First-principles data

Within B3LYP-D4/C-PCM with 12 explicit outer waters, [Sn(C3H2O4)(H2O)2] (solvent: water) (seesaw, singlet, ligand bound by 2 carboxyl O; ligand, in any protonation state: malonate) is found to have an avg. d(Sn–O_carboxyl) of 2.231 Å, an average Sn–Ow bond distance of 2.447 Å, a no. of H-bonds donated to outer H₂O of 4 and a number of hydrogen bonds donated to the solute by outer-shell water molecules of 5.